Computed values

Compound	Symmetry	Case	Functional	Frequency of the lowest Γ-point optical mode (negative values denote imaginary frequencies) [cm-1]
1T-TiS2	-	under +2.4% shear between [1-100] and [11-20]	rVV10	104.5
NiMoO3	R-3, No. 148	biaxial ε∥ = -2%, (0001) plane	r²SCAN	-168.6
Al2SbAs	P4/mmm, No. 123	-1.2% axial strain in the [110] direction	PET-OMat-S (machine-learned potential)	-78.69
In4Al3As2Sb5	R3m, No. 160	-	PBEsol	22.69